LuNi2O4 in Fd-3m | r²SCAN+U (remark: elastically unstable) | mass per unit volume: 7.45 g/cm3
Gd<sub>3</sub>Al<sub>4</sub>CmO<sub>12</sub> in Pm | r²SCAN | heat of formation: -3.55 eV per atom
Ca2RhPt2 in Immm | r²SCAN | DOS at the Fermi level (SOC included): 0.39 per eV per atom | cohesive energy E<sub>c</sub> including the spin-orbit interaction: 4.73 eV per atom
Cl8 Cs6 Ra1 in Fm-3m | r²SCAN+rVV10 | cesium electric field gradient (V<sub>zz</sub>): 2.37 ×10²¹ V/m² | EFG asymmetry parameter η at the Cs site: 0.78 | magnitude of e²qQ/h at the Cs site: 0.197 MHz | position of the highest-frequency peak in the cesium NQR spectrum: 0.039 MHz | radium electric field gradient (V<sub>zz</sub>): 0.00 ×10²¹ V/m²
Ca1 Cs3 F9 Hg2 in P-3m1 | r²SCAN | calculated bandgap: 2.77 eV
CmTe<sub>2</sub>O<sub>5</sub>Br in I4/mmm | r²SCAN+rVV10 shifted to the HSE06 gap | zero-frequency electronic refractive index: 2.41 | electronic dielectric constant: 5.79 | index of refraction at 589 nm: 2.52 | long-wavelength Δn: 0.191 | optical anisotropy Δn (589 nm): 0.218 | Abbe number (ν<sub>d</sub>): 17
Ge1 O5 Sr3 in P4/ncc | r²SCAN | average Bader charge of Sr: 1.60 e | average Bader charge of Ge: 2.37 e | average Bader charge of O: -1.43 e
Ge2 In2 La1 in P-3m1 | r²SCAN | heat of formation: -0.46 eV per atom
Sc5CoRu4 in P4/mmm | r²SCAN | cobalt electric field gradient (V<sub>zz</sub>): -0.35 ×10²¹ V/m² | EFG asymmetry parameter η at the Co site: 0.00 | magnitude of e²qQ/h at the Co site: 3.58 MHz | position of the highest-frequency peak in the cobalt NQR spectrum: 0.766 MHz
In2 K2 O1 Sb2 in C2/m | r²SCAN+SOC | electronic band gap at the r2SCAN+SOC level: 0.74 eV
Ag1 Er1 Si1 in P-62m | r²SCAN | erbium 5d occupation number per atom: 2.2 | centre of gravity of the occupied Er 5d states with respect to the Fermi energy: -2.74 eV | silver 4d occupation number per atom: 9.7 | centre of gravity of the occupied Ag 4d states with respect to the Fermi energy: -5.47 eV | silicon 3p occupation number per atom: 3.3 | centre of gravity of the occupied Si 3p states with respect to the Fermi energy: -2.67 eV
N4 Nb1 Zr3 in R-3m | r²SCAN | daylight transmittance of a 10 nm film: 52 % | spectral extent of optical hyperbolicity: 0.00 eV | mean imaginary dielectric constant ε₂ due to interband transitions at wavelengths of 800 to 2500 nm: 34